Computed values

r²SCAN predicts that La3CoSiS7 (space group P63) has a mean Co spin moment together with the spin it induces in its surroundings of 1.98 Bohr magnetons.